DFT results

Compound & Space group & Case & expt. & Functional & Remark & Formation energy [eV/atom] \\
\hline
BaLaNSe & Pca21 & - & - & SOGGA & doubtful: it includes the strain energy of another functional's geometry & -1.56 \\
InP & No. 136 & - & InP (F-43m): formation enthalpy -88.7 kJ/mol (298 K) & r²SCAN & - & -0.31 \\
Sc2Te3 & Fddd & - & - & mBEEF & doubtful: it includes the strain energy of another functional's geometry & -1.37 \\
Ir2CoAlY2 & No. 12 & - & - & r²SCAN & - & -0.76 \\
Cu2CrSe4 & P-42m & - & - & r2SCAN+rVV10 & - & -0.28 \\
Ni2TiMgSb2 & No. 122 & - & - & r2SCAN+rVV10 & doubtful: it includes the strain energy of another functional's geometry & -0.62 \\
NiCu3Te2Se2 & No. 35 & - & - & AM05 & - & 0.06 \\
AsP & No. 11 & two-dimensional crystal, 1 layer & - & HSE06+D3(BJ) & doubtful: it includes the strain energy of another functional's geometry & 0.26 \\
Mo8Nb2Ta & No. 12 & - & - & r²SCAN & - & -0.10 \\
Al4Ga4Fe4Sc & No. 139 & - & - & PET-OMat-S (machine-learned potential) & - & -0.36 \\
InAl3PAsSb2 & No. 38 & - & - & r2SCAN+rVV10 & doubtful: it includes the strain energy of another functional's geometry & -0.33 \\
PbGe3SSe3 & Cm & - & - & PET-OMat-S (machine-learned potential) & - & -0.29 \\
Pd4PtRh & No. 12 & - & - & PET-MAD-S 1.6 (machine-learned potential) & - & 0.04 \\
NiZnAl4 & I41/amd & - & - & r²SCAN & - & -0.27 \\
AlNiTi2 & No. 139 & - & - & GGA-PBEsol & - & -0.43 \\
PdSi3P2 & No. 1 & - & - & GGA-PBEsol & - & -0.33 \\